Computed values

Ge2VF8 (C2/m), neutral Li interstitial, 33-atom cell; r2SCAN+D3(BJ); net spin magnetisation per cell 4 μ_B; maximum atom-resolved spin moment 1.556 μ_B
WZn2O4 (C2/c); DFT (PBEsol) (remark: without LO-TO splitting); highest phonon wavenumber at q = 0 (without LO–TO splitting) 855 cm^-1
K2RuBr6 (Fm-3m), S substituting for Br, 1 in 24; DFT (r2SCAN); mean separation between the doped site and its nearest neighbour (NN) 2.081 Å; per-atom volume change ΔV/V_0 0.103 %
Sc4PS4 (I4/m); DFT (PBEsol); minimum optical phonon frequency ω_min at the Γ point (imaginary modes negative) 136.6 cm^-1
PdBi2 (1 1 0) surface (Fm-3m), film thickness 14.3 Å; hybrid DFT (HSE06) (remark: doubtful); DOS within ~0.2 eV of E_F 0.469 states/eV per atom
LuRbO2 (P6_3/mmc); DFT (PBEsol); bulk modulus B_0 92 GPa
Ba2Ag3InAl4 (P-4m2), neutral Ba vacancy, 30-atom cell; DFT (r2SCAN); average nearest-neighbor outward relaxation at the defect site -0.062 Å; maximum host-atom displacement 0.180 Å
CdMg2O3 (0 1 0) surface (Cc), film thickness 15.1 Å; DFT (PBEsol); conduction band minimum below the vacuum level 4.0 eV
Cu2In3Ga (P-4m2), Ag substituting for In (site 2 of 3), 1 in 12; MS-B86bl (remark: doubtful: it includes the strain energy of another functional's geometry); substitution energy 0.2 eV
GaPO2S2 (P1), neutral Cu interstitial, relative to the pure elements, supercell of 36 atoms; SCAN+rVV10 (remark: doubtful: it includes the strain energy of another functional's geometry); defect formation energy 2.1 eV
InCuY4 (0 1 0) surface (P2_1/m), film thickness 13.9 Å; DFT (LDA); DOS within ~0.2 eV of E_F 1.237 states/eV per atom
ordered AgTe0.5SSe0.5 (Cmc2_1); DFT (r2SCAN); E_form -0.1 eV/atom